Compound  Symmetry  Method  Result
PdNa2C4  No. 12  HSEsol  energy of formation 0.37 eV/atom
monoclinic distrontium silicate  -  hybrid DFT (HSE06)  lattice thermal conductivity in its best direction at 300 K by the Boltzmann equation in HSE06 2.06 W/(m K)